Computed values

crystal; space group; system; functional; remark; result
amorphous InGaZnO4 (cooled at 270 K/ps); -; "12 O atoms (those within 4 Å of the defect) at an O vacancy holding one H (charge +1; as H on metal; the missing O was bonded to 1 In, 1 Ga and 2 Zn; nearest metals Ga at 1.9 Å, Zn at 2.4 Å, Zn at 2.5 Å, In at 2.8 Å and Ga at 3.3 Å)"; DFT-r2SCAN; "not checked against measurements; a learned potential made the glass; without the cell's charged background, about 0.2 eV higher per unit of positive charge"; average O 1s XPS binding-energy shift (initial-state approximation, referenced to the same atoms without the defect) 0.15 eV
amorphous In-Ga-Zn-O (In:Ga:Zn = 3:1:1); -; "O atom (bonded to 1 In, 1 Ga and 1 Zn; 2.92 Å from the defect) at an O vacancy holding one H (charge +1; as H on metal; the missing O was bonded to 1 In and 3 Zn; nearest metals Zn at 2.0 Å, Zn at 2.1 Å, Zn at 2.4 Å, In at 2.5 Å and In at 3.0 Å)"; LAK on r2SCAN geometries; "such values missed their lab check; a learned potential made the glass"; oxygen-17 quadrupolar coupling C_Q 4.24 MHz
HF attack with Si–N bond breaking at the SiF2-NH site of a SiF2NH(SiH2NH)2 ring cluster representing silicon nitride in aqueous medium; -; 3 additional explicit H₂O, etchant at 1 mol L⁻¹, associative reaction path; ωB97M-V/C-PCM//B3LYP-D4; "this method missed its lab check; the change with temperature is unreliable; ωB97M-V's Si-N barriers are far below those from measured etch rates"; per-bond log10 TST rate (rate in s⁻¹) for 1 M etchant at T = 80 °C 2.9
cubic iridium (Ir); Fm-3m, #225; niobium replacing iridium at the pure edge (1/2)⟨110⟩ dislocation, dislocation with b = 1/2⟨110⟩ lying along ⟨112⟩ in the (111) slip plane, defect–image distance 9.4 Å along the line; DFT-PBEsol; -; "nearest-neighbor distance of Nb at the dislocation core 2.58 Å; q_Löwdin(Nb) at the dislocation core 0.16 e; distance from the dislocation core center to the most stable site 1.3 Å; ΔV/V (Voronoi) of its most favorable site in the clean core 5.8 %"
amorphous In-Ga-Zn-O (In:Ga:Zn = 1:1:2); -; "O vacancy (charge +1; the missing O was bonded to 2 In and 2 Zn; nearest metals Zn at 2.0 Å, In at 2.1 Å, In at 2.3 Å, Zn at 2.5 Å and In at 3.2 Å)"; DFT-r2SCAN; "not checked against measurements; a learned potential made the glass; this form is never the stable one in HSE06"; "standard deviation of the complete electron paramagnetic resonance line shape from hyperfine coupling to indium, gallium and hydrogen nuclei 191.4 mT; standard deviation of the full EPR spectrum due to In, Ga and H hyperfine splittings excluding the largest-contributing nucleus 79.2 mT; spin participation number divided by the number of atoms in the cell (N ≈ 160) 0.108"
amorphous In-Ga-Zn-O (In:Ga:Zn = 2:1:1); -; O atom (bonded to 1 In, 1 Ga and 1 Zn at 1.86 to 2.29 Å), undefected host, quenched structure no. 7; LAK on r2SCAN geometries; "such values missed their lab check; a learned potential made the glass"; oxygen-17 quadrupolar coupling C_Q 4.61 MHz
amorphous HfO2 film surface carrying 6.7 fluorine atoms per nm²; -; reaction Hf* + 4 F* + 2 Hacac(g) → Hf vacancy + HfF2(acac)2(g) + 2 HF(g) at a top Hf atom (originally bonded to 5 F and 1 O), 1.19 nm² slab cell; RPBE//r2SCAN+rVV10; "r2SCAN+rVV10 missed its lab check on which materials etch; one patch of a glass that a learned potential made; the surface is metastable, as it has a lower form"; ΔE_rxn per atom removed (overall reaction) 1.70 eV
the 180° domain wall on (11-20) in wurtzite ZnS; -; the armchair inversion boundary; r2SCAN+rVV10; this method missed its lab check; lattice expansion perpendicular to the wall plane 9 pm
cubic elemental rhodium (Rh); Fm-3m, #225; suspended (100)-oriented film, 0.76 nm in thickness,, slab of 4 atomic layers, ordered Cl adlayer (6.9 atoms/nm²) on the top surface, 300 K, transport along [011]; RPBE on rescaled r2SCAN geometries; not checked against measurements; "ballistic conductance per unit width for a Fermi level shift of -0.2 eV 16.2 G₀/nm; ballistic conductance per unit width for a Fermi level shift of -0.1 eV 14.8 G₀/nm; ballistic conductance per unit width for a Fermi level shift of +0.1 eV 11.7 G₀/nm; ballistic conductance per unit width for a Fermi level shift of +0.2 eV 10.8 G₀/nm"
β-trisilicon tetranitride; -; hydrogen in an interstitial position next to carbon substituting for nitrogen, most stable configuration of each charge state; DD-r2SCAN; not checked against measurements; "lowest principal elastic dipole moment at charge 0 (positive sign: defect expands the lattice) 2.7 eV; P_2 (q = 0), elastic dipole tensor eigenvalue with P_1 ≤ P_2 ≤ P_3 (positive for expansion) 8.0 eV; maximum eigenvalue of the elastic dipole tensor P_ij for q = 0 (positive = expansive) 10.6 eV"
otherwise H-terminated Si(001)-2×1; -; "band of the bend of SiH bonded to Ge and two Si (2 modes per cell) at the reacting site after the step Cl* + H* → HCl(g) (with one atom from each of two neighbouring top atoms that aren't dimerised (SiH-Cl and GeH-H); each site atom also has an outer H), 2.4 nm² per periodic cell"; DFT-PBEsol; "not checked against measurements; the product may have lower forms; rough, from few k-points"; integrated IR absorption intensity per cell, summed over both in-plane polarisations 770 km/mol
cubic magnesium monoxide (MgO); Fm-3m, #225; gold in an interstitial position, using elemental reference phases for the atomic chemical potentials; rev-vdW-DF2 with HSE06 band edges; "a lower state may be missing; not checked against measurements"; "midgap formation energy 10.72 eV; energetically most favorable charge state, Fermi level halfway between VBM and CBM 1 e"
an adlayer of SiH on Si-terminated MnP-type RhSi(011) (axes b < a < c); -; 1.58 nm² cell; optB88-vdW//rev-vdW-DF2; not checked against measurements; mean energy of formation per adsorbate from SiH4(g) and H2(g) at 13.3 per nm² -0.24 eV
initially bare GaAs(110), after adsorbing 3.0 Cl per nm²; -; 1.35 nm² cell; rev-vdW-DF2//r2SCAN+rVV10; "a rebuilt layer, which a real surface needn't reach; r2SCAN+rVV10 missed its lab check on level shifts"; vacuum level shift relative to the unmodified surface, referenced to the electrostatic potential deep in the slab 0.60 eV
Σ7 (21-30) twin boundary in WC-type WC; -; -; RPBE; not checked against measurements; work of separation per unit area 4.23 J/m^2
amorphous In-Ga-Zn-O (In:Ga:Zn = 1:3:2); -; "O atom (neighbours Ga at 1.81 Å (which has 4 O), Zn at 1.98 Å (4 O), Ga at 2.04 Å (5 O); 2.53 Å from the defect) at interstitial H (charge -1; as H on metal; nearest metals Zn at 1.7 Å, Zn at 1.7 Å, Zn at 2.4 Å, Zn at 3.1 Å and In at 3.1 Å)"; LAK on r2SCAN geometries; "such values missed their lab check; a learned potential made the glass; usually not the lowest form at this charge"; "oxygen-17 quadrupolar coupling C_Q 5.88 MHz; electric field gradient asymmetry parameter 0.22"